DFT results

At the GW (G0W0 from PBE) level, perovskite F3KZn (Pm-3m, No. 221) (uniaxially strained by -0.75% along [001]) shows a computed band gap Eg of 7.28 eV.

At the HSE06 level, BrCaCl (P2/m, No. 10) (-2.4% equibiaxial strain in (001)) shows a computed min. direct gap of 6.176 eV.

At the rSCAN level, CdS2Zn (P-6m2, No. 187) shows a computed band gap Eg of 0.00 eV.

According to PBE+D3(BJ), HgMg3O4 (Cmmm, No. 65) has an effective mass of electrons of 0.22 m_0.

At the LDA level, C4GePb5 (R3m, No. 160) (external pressure of 6 GPa) shows a density of states within about 0.2 eV of the Fermi energy of 0.196 states/eV per atom.

At the PBEsol level, WGe2 (I4/mmm) shows an atomic volume of 14.9 Å³/atom.

At the r²SCAN+rVV10 level, In2S3 (R-3m, No. 166) (+1.5% equibiaxial strain in (0001), other strain components zero) shows an E(ε) − E(0) of 4.979 meV atom⁻¹ and an average in-plane normal stress (+ tensile, − compressive) of 2.388 GPa.

According to SevenNet-l3i5 (machine-learned potential), FeMnNiPt (Pmmm, No. 47) has a GH of 55.16 GPa, an isotropic Young's modulus in the Voigt–Reuss–Hill (VRH) scheme of 148.1 GPa, a ν_VRH of 0.343, an aggregate compressional wave velocity VP of 4.392 km s⁻¹, a speed of sound (shear waves, polycrystal) of 2.150 km s⁻¹ and a θD from the mean sound velocity of 308.3 K.